DFT results

Crystal  Space group  Method  Calculated band gap [eV]
CoPtSi₄  P4/mmm, #123  GGA-PBE  0.00